Compound	Symmetry	Functional	E$_{form}$ [eV atom⁻¹]
ordered Ga$_{2}$CS$_{0.5}$Se$_{0.5}$	I$\bar{4}$	vdW-DF3-opt2	-0.1